| compound | symmetry | case | method | result |
|---|---|---|---|---|
| orthorhombic Ca3Ir2Al2 | Pbcm | iridium-193 Mössbauer spectra | DFT (r2SCAN) | electric quadrupole splitting at the iridium nucleus -4.65 mm/s; EFG V_zz (Ir) -28.1 ×10²¹ V/m²; asymmetry parameter of the electric field gradient at Ir 0.67 |
| trigonal La2Au6Ga | P-3m1 | gold-197 Mössbauer spectra | DFT (r2SCAN) | electric quadrupole splitting at the gold nucleus -1.02 mm/s; EFG V_zz (Au) -9.08 ×10²¹ V/m²; asymmetry parameter of the electric field gradient at Au 0.59 |